| crystal | space group | system | theory | remark | result |
|---|---|---|---|---|---|
| rock-salt MgO | - | P atom occupying a Mg lattice site, BTE-RTA, T = 300 K, q = +1, n_def = 1e20 cm⁻³, carrier-phonon scattering not included | PBEsol (partly with r²SCAN force constants) + T-matrix and Boltzmann transport | the same calculation in r2SCAN missed its lab check on dopants that give free carriers; the defect's scattering is probably a little low | vibrational frequency below which modes carry 50% of the phonon heat flux 5.4 THz; cutoff phonon mean free path for 50% accumulation of κ_lat 30 nm |
| surface reaction Ta(CH3)3Cl2_ads + H_ads → Ta(CH3)3Cl_ads + HCl_ads on Si-terminated TaSi2(10-12) | - | - | RPBE//rev-vdW-DF2 | this method puts whole depositions too far uphill | ΔE_rxn (species adsorbed separately) 0.54 eV |
| β-Si3N4 | P63/m | As on Si's site, charge -2, spin 1/2, about C1 symmetry, nucleus: N with 2 Si at 1.71 Å and 1 As at 1.91 Å, 1.91 Å from the atom with the most spin | PBEsol on HSE06 geometries | this charge is never the stable one | isotropic hyperfine parameter A_iso of ¹⁴N 0.50 MHz; ¹⁴N dipolar HFCC A_dip (A∥ = A_iso + 2A_dip) 2.36 MHz; quadrupolar coupling constant CQ for nitrogen-14 -2.76 MHz; integrated spin magnetization in the atom's Voronoi volume 0.052 electrons |
| Zr5AlSn3 | P63/mcm | r2SCAN structure | HSE06 | - | Sharvin conductance per unit area through the (0001) plane 0.473 ×10¹⁵ S/m²; Sharvin conductance per unit area through the (10-10) plane 0.233 ×10¹⁵ S/m²; Sharvin conductance per unit area through the (11-20) plane 0.235 ×10¹⁵ S/m²; Sharvin conductance per unit area through the (10-11) plane 0.412 ×10¹⁵ S/m² |
| alpha-Al2O3 | - | C atom occupying an Al lattice site, charge +2, spin 1/2, about C1 symmetry, nucleus: O with 3 Al at 1.77 to 1.86 Å, 2.73 Å from the atom with the most spin | r²SCAN on HSE06 geometries | in a test radical the isotropic part was over 25% off the all-electron value | isotropic hyperfine parameter a for ¹⁷O -5.27 MHz; A_dip(¹⁷O) (A∥ = A_iso + 2A_dip) -5.57 MHz |
| isolated neutral W–Os diatomic system | - | lowest electronic state found, head-on collision, vs. center-of-mass energy | scalar-relativistic r²SCAN | not checked against measurements; lacks spin-orbit coupling, which matters here | r_min at 1 eV 1.695 Å; r_min at 3 eV 1.654 Å; r_min at 10 eV 1.555 Å; r_min at 30 eV 1.406 Å; r_min at 100 eV 1.195 Å |
| glassy Si4O5N2 | - | one Kr atom, lowest-energy interstitial site of one cell, centre 3.15 Å from the nearest pristine host atom, shortest contact with the host Kr···O 3.20 Å, static configuration | r²SCAN+rVV10 | a learned potential made the glass | rigid-host harmonic ω_max of the guest 70 cm⁻¹; rigid-host harmonic frequency ω of guest mode 2 (in descending order of frequency) 60 cm⁻¹; ω_harm of the guest (3rd highest mode, fixed host) 50 cm⁻¹ |
| post-reaction complex of the ligand exchange TiF4 + AlI3 → TiF3I + AlFI2 in the gas phase | - | multiplicity = 1 | ωB97X-D3(BJ) | - | S − S(separated reactants) at 298 K and 1 bar -158.9 J/(mol K); r(F–Al) for the extra bond linking the two reactants 1.78 Å; Mayer bond order of the additional F–Al bond between the two reactants 0.66; sum of Hirshfeld charges on the atoms of the first reactant -0.14 e |